Calculated properties

compound & case & method & remark & result \\
\hline
Q³ α-cristobalite SiO$_{2}$(101) surface (4.9 SiOH nm⁻²) & band of the O-H stretch of weakly hydrogen-bonded OH bonded to Si (the lower in wavenumber of 2 such; 2 modes per cell) at the reacting site before the step O-H* + HfCp2Me2 → O-Hf(C5H5)2Me* + CH4, A$_{cell}$ = 1.6 nm² & rev-vdW-DF2 & not checked against measurements & I$_{IR}$ per cell (E ⊥ surface) 33 km/mol \\
MoO$_{2}$* → MoO* + O* on Mo(110) precovered with 7.1 C/nm² & lateral cell area: 1.12 nm² & rev-vdW-DF2 & this method puts whole depositions too far uphill; the surface itself rearranges; the layer rearranges into a higher form than its reference, and a lower one may exist; the layer rearranges into a lower form than its reference; the layer has a lower arrangement that the search missed; the search may have missed a lower arrangement of the layer; may include a further rebuilding of the surface & ΔE$_{rxn}$ (species adsorbed separately) -0.92 eV \\